Computed values

DFT-HSE06 predicts that Si on Hf's site next to Si on Hf's site in monoclinic HfO2 (P21/c) (charge -1, spin 1/2, about C1 symmetry, nucleus: O with 1 Si at 1.67 Å and 2 Hf at 2.12 to 2.19 Å, 1.67 Å from the atom with the most spin) (remark: this charge is never the stable one) has an isotropic ¹⁷O hyperfine coupling a of -52.5 MHz, an axial ¹⁷O hyperfine coupling b (A∥ = a + 2b) of -7.64 MHz, a quadrupole coupling eQVzz/h of ¹⁷O of -3.51 MHz, a field-gradient asymmetry η of 0.57, a net spin on the atom (in its Voronoi cell) of 0.046 electrons and a net s spin on the atom (in its PAW sphere) of 0.006 electrons.
DD-PBE0 on HSE06 geometries predicts that a Mn-for-Zr substitution (MnZr) in monoclinic ZrO₂ (charge 0, spin 3/2, about C1 symmetry, nucleus: O with 1 Mn at 1.93 Å and 2 Zr at 2.18 to 2.21 Å, 1.93 Å from the atom with the most spin) has an isotropic ¹⁷O hyperfine coupling a of 1.56 MHz, an axial ¹⁷O hyperfine coupling b (A∥ = a + 2b) of 4.81 MHz, a quadrupole coupling eQVzz/h of ¹⁷O of -5.75 MHz and a net spin on the atom (in its Voronoi cell) of -0.009 electrons.
r2SCAN on HSE06 geometries predicts that Ca on Al's site next to Si on Al's site in alpha-Al2O3 (R-3c) (charge +2, spin 1, about C1 symmetry, nucleus: O with 4 Al at 1.87 to 2.20 Å and 1 O at 2.15 Å, with the most spin) (remark: in a test radical the isotropic part was over 25% off the all-electron value) has an isotropic ¹⁷O hyperfine coupling a of -39.3 MHz and an axial ¹⁷O hyperfine coupling b (A∥ = a + 2b) of -39.9 MHz.